First-principles data

monoclinic hafnium zirconate (space group Pc, monoclinic), La incorporated on the Zr sublattice (LaZr), polar orthorhombic phase, Hf and Zr in alternate (001) planes, charge +2, spin 3/2, about C1 symmetry, nucleus: O with 2 Hf at 2.08 to 2.09 Å, 1 O at 2.29 Å and 1 La at 2.43 Å, 4.4 Å from the atom with the most spin | HSE06 (remark: a lower, rearranged state exists; the ground state is unsure; the defect's images may have set the spin's place) | ¹⁷O hyperfine coupling (Axx + Ayy + Azz)/3 -17.9 MHz | ¹⁷O axial hyperfine parameter b with A∥ = a + 2b -19.9 MHz | ¹⁷O NQCC -5.84 MHz | quadrupolar asymmetry parameter ηQ 0.26 | spin-up minus spin-down electron count in the atom's Voronoi cell 0.371 electrons | PAW-sphere s spin population of the atom 0.009 electrons
quartz (silicon(IV) oxide) (space group P3_221, trigonal), C-P pair (CO–PSi), charge +1, spin 1, about C1 symmetry, nucleus: O with 2 Si at 1.60 to 1.62 Å, 2.79 Å from the atom with the most spin | r2SCAN on HSE06 geometries (remark: in a test radical the isotropic part was over 25% off the all-electron value) | ¹⁷O hyperfine coupling (Axx + Ayy + Azz)/3 -1.25 MHz | ¹⁷O axial hyperfine parameter b with A∥ = a + 2b -2.38 MHz
monoclinic hafnium(IV) oxide (space group P2_1/c, monoclinic), interstitial Mo atom (Mo_i), charge -1, spin 1/2, about C1 symmetry, nucleus: O with 4 Hf at 2.16 to 2.25 Å, 3.04 Å from the atom with the most spin | HSE06 | ¹⁷O hyperfine coupling (Axx + Ayy + Azz)/3 -30.1 MHz | ¹⁷O axial hyperfine parameter b with A∥ = a + 2b -4.26 MHz | ¹⁷O NQCC -0.58 MHz | quadrupolar asymmetry parameter ηQ 0.06 | spin-up minus spin-down electron count in the atom's Voronoi cell 0.043 electrons | PAW-sphere s spin population of the atom 0.003 electrons
theta-Al2O3 (space group C2/m), vacancy of Al next to a vacancy of O, charge +2, spin 3/2, on the Al site with 4 O at a mean 1.77 Å and the O site with 3 Al at a mean 1.83 Å, about Cs symmetry, nucleus: O with 3 Al at 1.79 to 1.94 Å, 4.77 Å from the atom with the most spin, mean of 2 alike | DD-PBE0 on HSE06 geometries (remark: the ground state is unsure) | ¹⁷O hyperfine coupling (Axx + Ayy + Azz)/3 -15.2 MHz | ¹⁷O axial hyperfine parameter b with A∥ = a + 2b -25.3 MHz | ¹⁷O NQCC -6.47 MHz | spin-up minus spin-down electron count in the atom's Voronoi cell 0.459 electrons